We ran rSCAN on Ga2TeSe (R3m, no. 160) and found that its harmonic mean of the directional hole effective masses is 0.296 m_e.